crystal	method	remark	result
HfW2 (110) (Fd-3m) on ZnS (110) (F-43m)	r2SCAN+rVV10	-	shortest distance across 2.34 Å; interface dipole -0.05 eV
Fe(110) on Y2SiO5(−111) (X2 oxyorthosilicate structure)	r2SCAN+rVV10	this method failed a lab check: a work of adhesion's change between two substrates	work of separation 1.39 J/m²; work of adhesion (at most twice the metal's surface energy) 1.39 J/m²; contact angle 121 degrees
Rh (111)/LiNbO3 (11−20) interface	r2SCAN+rVV10 with HSE06 band edges	-	electron barrier 1.40 eV
ScB2 (10-11) (P6/mmm) on Ni3S2 (10-11) (R32)	r2SCAN+rVV10	-	work of separation 2.43 J/m²; shortest distance across 1.93 Å; contact potential -0.92 eV
P41212 Ti5Si4(001) on P-421m BaS3(001)	r2SCAN+rVV10	this method failed a lab check: work of separation	work of separation 3.40 J/m²
Ir (111)/Nb2O5 (110) interface	r2SCAN+rVV10	this method failed a lab check: a work of adhesion's change between two substrates	work of separation 1.28 J/m²; work of adhesion (at most twice the metal's surface energy) 1.28 J/m²; contact angle 124 degrees
Cd on diamond(111)	r2SCAN with HSE06 band edges	this method failed its lab check	electron barrier 3.94 eV; hole barrier 1.36 eV
interface between largely disordered Sc3W and ZrO2	r2SCAN with HSE06 band edges	a learned potential made the glass; doubtful	hole barrier 4.355 eV